Calculated properties

crystal, space group, functional, result
TiVW, Imma, r2SCAN, V NQCC (absolute value) 1.78 MHz; highest nuclear quadrupole resonance frequency of vanadium 0.350 MHz; main component Vzz of the EFG tensor at W 11.7 ×10²¹ V/m²; W quadrupolar asymmetry parameter ηQ 0.43
La₂Rh₉Sr, R3̄m, r2SCAN, La NQCC (absolute value) 7.84 MHz; highest nuclear quadrupole resonance frequency of lanthanum 1.68 MHz
Ni3GeS, Pmc21, r2SCAN, S NQCC (absolute value) 2.03 MHz; highest nuclear quadrupole resonance frequency of sulfur 1.12 MHz
B₂MgRu₅Zr₂, P4/mbm, r2SCAN, Zr NQCC (absolute value) 23.8 MHz; highest nuclear quadrupole resonance frequency of zirconium 6.97 MHz; main component Vzz of the EFG tensor at B 0.24 ×10²¹ V/m²; B quadrupolar asymmetry parameter ηQ 0.40; B NQCC (absolute value) 0.234 MHz; highest nuclear quadrupole resonance frequency of boron 0.120 MHz
AlPdY₄, C2/c, r2SCAN, Al NQCC (absolute value) 8.98 MHz; highest nuclear quadrupole resonance frequency of aluminum 2.65 MHz
Cu₄Hf₂ScSi₄, Immm, r2SCAN, Hf NQCC (absolute value) 689 MHz; highest nuclear quadrupole resonance frequency of hafnium 143 MHz; main component Vzz of the EFG tensor at Cu -1.79 ×10²¹ V/m²; Cu quadrupolar asymmetry parameter ηQ 0.47; Cu NQCC (absolute value) 9.55 MHz; highest nuclear quadrupole resonance frequency of copper 4.94 MHz
Y4AuInO, Cmcm, r2SCAN, O NQCC (absolute value) 1.62 MHz; highest nuclear quadrupole resonance frequency of oxygen 0.486 MHz
C₃H₃LiMnO₆, P2₁3, r2SCAN+U+rVV10, Mn NQCC (absolute value) 13.6 MHz; highest nuclear quadrupole resonance frequency of manganese 4.08 MHz; main component Vzz of the EFG tensor at H 2.51 ×10²¹ V/m²; H quadrupolar asymmetry parameter ηQ 0.04; H NQCC (absolute value) 0.173 MHz; highest nuclear quadrupole resonance frequency of hydrogen 0.132 MHz
C₉H₁₁ClCuN₆, Pmn2₁, r2SCAN+rVV10, Cl NQCC (absolute value) 3.72 MHz; highest nuclear quadrupole resonance frequency of chlorine 2.03 MHz
CoF₆Li₂Na, P1, r2SCAN+U, Co NQCC (absolute value) 215 MHz; highest nuclear quadrupole resonance frequency of cobalt 46.2 MHz
Br₄I₂TiTl₂, I4/mmm, r2SCAN+rVV10, Br NQCC (absolute value) 105 MHz; highest nuclear quadrupole resonance frequency of bromine 54.0 MHz
Bi₂CrTi₈, Immm, r2SCAN, Bi NQCC (absolute value) 105 MHz; highest nuclear quadrupole resonance frequency of bismuth 16.3 MHz
Ba₃HfO₉Ti₂, P3̄m1, r2SCAN, Ti NQCC (absolute value) 0.516 MHz; highest nuclear quadrupole resonance frequency of titanium 0.111 MHz
BPRu₂Sr, I4mm, r2SCAN, Ru NQCC (absolute value) 137 MHz; highest nuclear quadrupole resonance frequency of ruthenium 40.9 MHz; main component Vzz of the EFG tensor at B 1.94 ×10²¹ V/m²; B quadrupolar asymmetry parameter ηQ 0.00; B NQCC (absolute value) 1.90 MHz; highest nuclear quadrupole resonance frequency of boron 0.950 MHz
C₆H₁₂CaO₁₂Zn, C2/c, r2SCAN+rVV10, Zn NQCC (absolute value) 7.57 MHz; highest nuclear quadrupole resonance frequency of zinc 2.26 MHz
C₄H₁₀INO, P2₁/c, r2SCAN+rVV10, N NQCC (absolute value) 0.815 MHz; highest nuclear quadrupole resonance frequency of nitrogen 0.808 MHz; main component Vzz of the EFG tensor at I 8.13 ×10²¹ V/m²; I quadrupolar asymmetry parameter ηQ 0.60; I NQCC (absolute value) 135 MHz; highest nuclear quadrupole resonance frequency of iodine 38.2 MHz